harmonic transition-state theory on r2SCAN+rVV10//rev-vdW-DF2 predicts that the reaction Ru(C6H6)(tmm)* → Ru(CH2C(CH)CH2)(C6H6)* + H* on Ru(0001) precovered with 10.1 H per nm² (1.59 nm² cell, tmm: trimethylenemethane) (remark: the same calculation in rev-vdW-DF2 missed its lab check on clean surfaces' barriers; the search may have missed a lower arrangement of the layer; may be too fast, as any rise to the separated fragments isn't counted) has a log10 k_fwd (s⁻¹) at 200 °C of 6.8, a log10 k_fwd (s⁻¹) at 300 °C of 7.8 and a log10 k_fwd (s⁻¹) at 400 °C of 8.6.

harmonic transition-state theory on optB88-vdW//rev-vdW-DF2 predicts that the surface reaction (CH3)3CNH2_ads → (CH3)3CNH_ads + H_ads on Mo(110) with 10.7 × 10¹⁴ cm⁻² of preadsorbed F (surface cell area 1.12 nm²) (remark: the same calculation in rev-vdW-DF2 missed its lab check on clean surfaces' barriers; the layer rearranges into a higher form than its reference, and a lower one may exist; the layer has a lower arrangement that the search missed; may be too fast, as any rise to the separated fragments isn't counted) has a log10 k_fwd (s⁻¹) at 200 °C of 2.3, a log10 k_fwd (s⁻¹) at 300 °C of 4.1 and a log10 k_fwd (s⁻¹) at 400 °C of 5.4.

harmonic transition-state theory on optB88-vdW//rev-vdW-DF2 predicts that the bond-breaking step that turns adsorbed CH2N into adsorbed HCN plus hydrogen adatom on Al/Ru-terminated RuAl(110) (remark: the same calculation in rev-vdW-DF2 missed its lab check on barriers) has a log10 k_fwd (s⁻¹) at 200 °C of 5.1, a log10 k_fwd (s⁻¹) at 300 °C of 6.5, a log10 k_fwd (s⁻¹) at 400 °C of 7.5 and a log10 of the backward rate constant in site⁻¹ s⁻¹ at 300 °C and unit coverages of 3.6.

harmonic transition-state theory on rev-vdW-DF2 gives CH3CCHC* dissociation to CH2CCHC* + H* at the (100) surface of rhodium (remark: this method missed its lab check on barriers) a log10 k_fwd (s⁻¹) at 200 °C of 7.6, a log10 k_fwd (s⁻¹) at 300 °C of 8.5, a log10 k_fwd (s⁻¹) at 400 °C of 9.1 and a log10 of the backward rate constant in site⁻¹ s⁻¹ at 300 °C and unit coverages of 5.7.

harmonic transition-state theory on optB88-vdW//rev-vdW-DF2 gives the reaction Ni(PF3)4* → Ni(PF3)3* + PF3* on the Al/Ni termination of NiAl(110) precovered by PF3 at 1.8 per nm² (surface cell area 1.64 nm²) (remark: the same calculation in rev-vdW-DF2 missed its lab check on clean surfaces' barriers; may be too fast, as any rise to the separated fragments isn't counted) a log10 k_fwd (s⁻¹) at 200 °C of 2.0, a log10 k_fwd (s⁻¹) at 300 °C of 4.2, a log10 k_fwd (s⁻¹) at 400 °C of 5.7 and a log10 of the reactive sticking probability at 300 °C, assuming no blocking by the layer of -6.1.

harmonic transition-state theory on RPBE//rev-vdW-DF2 predicts that CHCHCCHCCH(ads) → CHCCHCCH(ads) + CH(ads) on Ir(100) has a log10 k_fwd (s⁻¹) at 200 °C of 1.9, a log10 k_fwd (s⁻¹) at 300 °C of 3.9, a log10 k_fwd (s⁻¹) at 400 °C of 5.3 and a log10 of the backward rate constant in site⁻¹ s⁻¹ at 300 °C and unit coverages of 1.7.

harmonic transition-state theory on rev-vdW-DF2 predicts that the reaction Ti(CH3)Cp2* → Ti(CH3)(Cp)* + (Cp)* on Si/Ti-terminated Ti5Si3(0001) (remark: this method missed its lab check on barriers; the program warned about an electronic state; an adsorbate's ring lies on the surface, and has nearly left its metal; an earlier saddle may be higher) has a log10 k_fwd (s⁻¹) at 200 °C of 4.7, a log10 k_fwd (s⁻¹) at 300 °C of 6.1 and a log10 k_fwd (s⁻¹) at 400 °C of 7.1.

harmonic transition-state theory on optB88-vdW//rev-vdW-DF2 gives the surface step Pt(CH2CHCH2)* + O* → Pt* + CH2CH(CH2)O* on the Pt(111) surface (remark: the same calculation in rev-vdW-DF2 missed its lab check on barriers; the saddle has no imaginary mode on a rigid slab; the saddle is only one stage's, and another may be higher; the barrier may be too low, as DFT didn't follow the whole path; DFT didn't follow the whole path) a log10(kf/s⁻¹) at 200 °C, per site at unit coverages of -11.3, a log10(kf/s⁻¹) at 300 °C, per site at unit coverages of -7.3, a log10(kf/s⁻¹) at 400 °C, per site at unit coverages of -4.4 and a log10 of the backward rate constant in site⁻¹ s⁻¹ at 300 °C and unit coverages of -1.1.

harmonic transition-state theory on RPBE//rev-vdW-DF2 gives the reaction Al(C2H5)(acac)* → Al(acac)* + C2H5* on Al/Cu-terminated θ-CuAl2(101) (acac: acetylacetonate) a log10 k_fwd (s⁻¹) at 200 °C of 3.6, a log10 k_fwd (s⁻¹) at 300 °C of 5.2, a log10 k_fwd (s⁻¹) at 400 °C of 6.4 and a log10 of the backward rate constant in site⁻¹ s⁻¹ at 300 °C and unit coverages of 9.0.

harmonic transition-state theory on rev-vdW-DF2 predicts that the reaction CH2NH* → CH2* + NH* on Co/Si-terminated CoSi2(110) (remark: this method missed its lab check on barriers) has a log10 k_fwd (s⁻¹) at 200 °C of 4.3, a log10 k_fwd (s⁻¹) at 300 °C of 5.8, a log10 k_fwd (s⁻¹) at 400 °C of 6.9, a log10 of the backward rate constant in site⁻¹ s⁻¹ at 300 °C and unit coverages of -1.3 and a log10 of the reaction probability per gas-surface collision at 300 °C of 0.0.